Computed values

Calculations on Zr on Y's site next to interstitial H in cubic Y2O3 (Ia-3) (charge -1, spin 1/2, on the Y site with 6 O at a mean 2.28 Å, about C1 symmetry, nucleus: Y with 6 O at 2.25 to 2.35 Å, 3.78 Å from the atom with the most spin) with r²SCAN on HSE06 geometries (remark: hardly checked against measurements for such a metal; the isotropic part lacks core polarization) yield a ⁸⁹Y isotropic hyperfine coupling constant of -1.96 MHz and an Y-89 axial HFCC b (A∥ = a_iso + 2b) of -1.54 MHz.